r2SCAN predicts that La4IrPd (space group P21/m) has a formation energy of -0.61 eV/atom.

r2SCAN+U gives Cu₃CoO₆ (space group Cmmm) a formation energy of -0.75 eV/atom.

r2SCAN gives HfMnAu₆ (space group C2/m) a formation energy of -0.34 eV/atom.

r2SCAN gives Mg4Pd9Al24 (space group P-1) a formation energy of -0.51 eV/atom.